Computed values

Calculations on the (11-20) surface of HfZrCN (R3m) (9.8 Å film) with r²SCAN (remark: doubtful: it includes the strain energy of another functional's geometry) yield an E$_{surf}$ of 3.32 J m⁻².

Calculations on the (11-20) face of CdAs$_2$O$_6$ (cadmium metaarsenate) (P-31m) (film thickness 9.8 Å) with GGA-PBEsol yield an E$_{surf}$ of 1.15 J m⁻².

Calculations on the (010) face of HfWO$_4$ (Cmmm) (film thickness 13.9 Å) with MACE-MPA-0 (machine-learned potential) yield an E$_{surf}$ of 0.96 J m⁻².

Calculations on the (001) face of anti-PbCl2-type cesium selenide (film thickness 16.0 Å) with CHGNet 0.3.0 (machine-learned potential) yield an E$_{surf}$ of 0.06 J m⁻².

Calculations on the (110) surface of CrB4 (Immm) (9.7 Å film) with GGA-PBEsol (remark: doubtful) yield an E$_{surf}$ of 2.66 J m⁻².

With RPBE+D3, we obtain for the (100) surface of Au4N3F3 (C2) (9.0 Å film) (remark: doubtful: it includes the strain energy of another functional's geometry) an E$_{surf}$ of 1.20 J m⁻².

Calculations on the (11-20) face of GaAlNP (P3m1) (film thickness 7.0 Å) with PET-MAD-S 1.6 (machine-learned potential) yield an E$_{surf}$ of 0.46 J m⁻².

Calculations on the (11-20) surface of Cd2Zn3S3Se2 (R3m) (6.0 Å film) with GGA-PBEsol yield an E$_{surf}$ of 0.42 J m⁻².

Calculations on the (001) face of rock-salt lithium chloride (Fm-3m) (film thickness 5.1 Å) with DFT-LDA yield an E$_{surf}$ of 0.24 J m⁻².

Calculations on the (100) face of PdNiSi$_2$ (Pmn2$_1$) (film thickness 3.4 Å) with GGA-PBEsol (remark: doubtful: it includes the strain energy of another functional's geometry) yield an E$_{surf}$ of 1.61 J m⁻².

Calculations on the (010) face of In$_3$PAsSb (Cm) (film thickness 4.4 Å) with SCAN (remark: doubtful: it includes the strain energy of another functional's geometry) yield an E$_{surf}$ of 0.44 J m⁻².

Calculations on the (11-20) face of TaNbCN (P3m1) (film thickness 7.5 Å) with r²SCAN yield an E$_{surf}$ of 3.11 J m⁻².

Calculations on the (010) surface of CaZn3Se4 (Amm2) (5.1 Å film) with PET-OMAD-S (machine-learned potential) yield an E$_{surf}$ of 1.11 J m⁻².

Calculations on the (010) face of Ti$_2$CoCu (P2$_1$/m) (film thickness 4.5 Å) with r²SCAN (remark: doubtful: it includes the strain energy of another functional's geometry) yield an E$_{surf}$ of 2.26 J m⁻².

With EAM (force field), we obtain for the (100) face of Co$_2$AgCu$_4$ (C2/m) (film thickness 5.3 Å) an E$_{surf}$ of 1.83 J m⁻².

With GGA-PBEsol, we obtain for the (11-20) face of PbSnSeTe (R3m) (film thickness 4.4 Å) an E$_{surf}$ of 0.26 J m⁻².